Computed values

Q: What does r2SCAN+rVV10 give for ZnEt2 adsorbed on β-Si3N4(0001) with 6.0 Si-H and 6.0 NH per nm² (coverage 0.67 per nm², intact)?
A: The energy cost of deforming the surface to its adsorbed geometry is 0.01 eV, the ΔE_def of the adsorbate is 0.05 eV, the interaction energy of adsorbate and substrate frozen in their adsorbed geometries is -0.70 eV and the nonlocal dispersion contribution to the adsorption energy is -0.37 eV.

Q: What does TASK on r2SCAN geometries give for GaN (P63mc) with Pb on 6.25% of the Ga sites (2.7×10²¹ cm⁻³) (periodic array of neutral dopants, at the undoped r2SCAN lattice, no spin-orbit coupling) (remark: not checked against measurements; its carriers are neither clearly free nor bound)?
A: The calculated average position of the spin-majority impurity-derived gap band with respect to the valence band top is 2.54 eV, the calculated energy of the in-gap impurity band bottom in the majority-spin channel with respect to the valence band edge is 1.63 eV, the calculated highest energy of the dopant-induced gap band in the majority spin channel with respect to the VBM is 2.88 eV, the fractional occupancy f of the majority-spin impurity band within the gap is 81 %, the fraction of the majority-spin in-gap impurity band localized on Pb is 33 % and the fraction of the majority-spin in-gap impurity band localized on the nearest neighbors of Pb is 55 %.

Q: What does ωB97M-V//ωB97X-D3(BJ) give for the gas-phase dissociation ScCl2(OSiMe3)⁻ → ScCl(OSiMe3)⁻ + Cl (remark: not checked against measurements)?
A: The dissociation energy at 0 K is 5.50 eV.

Task: estimate the RPBE result for a single Ru adatom at a close-packed step of Ag(100) (remark: the adatom is metastable, as it's lower once it enters or rearranges the surface).
Answer: relative energy of the lower-edge step site (terrace = 0) -0.364 eV

Q: What does r²SCAN give for Sn diffusion via vacancies in WC in P6̄m2 (on C's site, paired with a vacancy of C) (remark: not checked against measurements)?
A: The Eb(solute–vacancy), with Eb > 0 for attraction is 0.45 eV.

Q: What does r²SCAN give for an O vacancy holding one H (charge 0; as H on metal; the missing O was bonded to 1 In, 1 Ga and 1 Zn; nearest metals Ga at 2.1 Å, Zn at 2.2 Å, In at 2.5 Å, Zn at 3.0 Å and Zn at 3.5 Å) in amorphous InGaZnO_x (In/Ga/Zn molar ratio 4/2/3) (remark: not checked against measurements; a learned potential made the glass; it may ionize in a larger cell; this form is never the stable one in HSE06)?
A: The root-mean-square width of the entire electron spin resonance spectrum arising from indium, gallium and hydrogen hyperfine interactions is 111.0 mT, the overall ESR hyperfine broadening from In, Ga and H nuclei (standard deviation σ, single dominant nucleus excluded) is 22.2 mT and the participation ratio (PR) of the spin density as a fraction of a roughly 170-atom cell is 0.029.

Task: estimate the GGA-PBEsol result for W on the Si site at the (131) twin boundary in C54 TiSi₂ (one solute atom per 0.73 nm², with a the shortest axis and c the longest) (remark: not checked against measurements).
Answer: E_seg,min (from a substitutional site in bulk TiSi₂, negative if bound) -0.83 eV

Q: What does HSE06-D3(BJ)//r2SCAN+rVV10 give for the etch step (*Ge)GeH3 + H2O(g) → *GeH + GeH3(OH)(g) (H2O breaking the last Ge-Ge back bond) on Ge(111) with a monolayer of H (one on each outermost Ge atom) (1.25 nm² cell) (remark: not checked against measurements)?
A: The binding energy of the reactant to the surface (negative if bound) is -0.12 eV, the net energy change from isolated reactants to isolated products is 0.69 eV, the reaction energy from separated reactants to adsorbed products is 0.39 eV and the desorption energy E_des of the volatile product is 0.30 eV.

Task: estimate the r2SCAN+rVV10 result for silicon and titanium co-doped tetragonal-phase ZrO₂ (P42/nmc), at 3.12% and 3.12% of cation sites, respectively (stress-free, one quasi-random Zr30SiTiO64 cell) (remark: this method missed its lab check; the polar phase is strongly distorted).
Answer: total energy difference with respect to the polar Pca2_1 polymorph -16.6 meV per formula unit

Q: What does r²SCAN give for a free-standing wire, 0.82 nm across and running along [0001], of IrAl₃ in P6₃/mmc (27 atoms per repeat, as Al20Ir7, 300 K, current along the wire) (remark: not checked against measurements; partly reconstructed from the ideal cut)?
A: The G_ball (ΔEF = -0.2 eV) is 1.41 G₀, the G_ball (ΔEF = -0.1 eV) is 2.44 G₀, the G_ball (ΔEF = +0.1 eV) is 2.66 G₀ and the G_ball (ΔEF = +0.2 eV) is 3.02 G₀.

Task: estimate the optB88-vdW//rev-vdW-DF2 result for CpH adsorbed on Al/Ru-terminated RuAl(110) (remark: the same calculation in rev-vdW-DF2 missed its lab check).
Answer: chemisorption or physisorption energy (negative if bound) -1.94 eV and E_form using CH₄ gas and H₂ gas as references 4.03 eV

Q: What does PBEsol on HSE06 geometries give for Hf on Al's site next to Zr on Al's site in wurtzite AlN in P63mc (charge +1, spin 1/2, about C1 symmetry)?
A: The total net spin on aluminum atoms is 0.15 electrons, the total net spin on hafnium atoms is 0.24 electrons, the total net spin on nitrogen atoms is 0.31 electrons and the total net spin on zirconium atoms is 0.30 electrons.

Task: estimate the binary-encounter-Bethe (BEB) theory on G0W0 levels//ωB97X-D3(BJ) result for gaseous MoO2FCl (name: chlorofluorodioxomolybdenum) (remark: not checked against measurements).
Answer: total electron-impact ionization cross section at 15 eV 0.598 Å², total electron-impact ionization cross section at 20 eV 2.80 Å², total electron-impact ionization cross section at 30 eV 6.26 Å², total electron-impact ionization cross section at 50 eV 9.60 Å², total electron-impact ionization cross section at 70 eV 10.8 Å² and total electron-impact ionization cross section at 100 eV 11.0 Å²

Task: estimate the HSE result for Ti on Zn's site in MgZn7Se8 in F-43m (an ordered alloy, on the 4b site with 4 Se neighbours at a mean 2.47 Å, with the pure elements as reservoirs) (remark: a hybrid suits this metal reservoir poorly; not checked against measurements).
Answer: formation energy ΔEf with the Fermi level at the center of the bandgap -0.37 eV, energetically most favorable charge state, Fermi level halfway between VBM and CBM 1 e, defect formation energy at the valence band maximum (q = +2) -1.96 eV, defect formation energy at the valence band maximum (q = +1) -1.61 eV and defect formation energy at the valence band maximum (q = 0) -0.20 eV

Q: What does r²SCAN give for a Li interstitial (Liᵢ) in low quartz (SiO₂) (charge +1, C2 symmetry, atom: the defect's Li, with 4 O and 2 Si as neighbours)?
A: The largest eigenvalue of the on-site force-constant matrix (all other atoms held fixed) is 9.48 eV/Å², the middle eigenvalue of the on-site force-constant matrix with all other atoms held fixed is 3.42 eV/Å² and the lowest eigenvalue of the single-atom Hessian (all other atoms frozen) is 2.33 eV/Å².

Q: What does r²SCAN give for diffusion of the interstitial O in bulk fluorite CoSi2 (remark: not checked against measurements)?
A: The migration energy barrier is 1.15 eV.